Simulation summary

(11$\bar{2}$0)-oriented SnSiGe$_{2}$ surface (space group R3m, #160), 6.3 Å layer with hydrogen surface passivation / MACE-MPA-0 (machine-learned potential) / surface energy relative to the bulk and H2 molecules 0.225 J/m²
Be3Mn (space group Pm-3m) / DFT-r2SCAN / calculated band gap 0.00 eV
rutile stannic oxide (space group P4$_{2}$/mnm, #136), P$_{O}$, 1-in-16 doping, with +2% equibiaxial strain parallel to (001) / DFT (LDA) (remark: doubtful: it includes the strain energy of another functional's geometry) / substitution energy 6.03 eV
SnGe$_{3}$Si$_{2}$N$_{8}$ (space group Pm, #6), Al$_{Ge}$ (site 1 of 3), 16.7% Al-doped / DFT-HSE06 (remark: doubtful) / calculated widest gap near the Fermi level 2.603 eV / net spin moment of the cell 0.998 μB
PdNa$_{2}$F$_{4}$ (space group P2$_{1}$/c, #14) / SevenNet-0 (machine-learned potential) / highest zone-centre vibration of the computed cell 467.6 cm⁻¹
(010)-oriented Bi$_{2}$Sb$_{2}$STe$_{5}$ surface (space group Cm, #8), 8.5 Å thick layer / DFT-PBEsol / mean distance to the nearest neighbour 2.750 Å / distance between the film's outermost nuclei 12.26 Å / shortest distance between two atoms 2.445 Å
W$_{7}$TaN$_{8}$ (space group Pm, #6), Vac$_{W}^{0}$ (site 1 of 7), 32-atom supercell, referenced to the pure elements / r2SCAN+D3(BJ)-ATM+SOC (remark: doubtful: it includes the strain energy of another functional's geometry) / defect formation energy -2.55 eV
ScGeBiTe$_{4}$, Ge$_{Te}^{0}$ (next to 3 Bi and 3 Ge) in a sheet, 28-atom supercell, referenced to the pure elements / LAK (remark: doubtful: it includes the strain energy of another functional's geometry) / defect formation energy 1.84 eV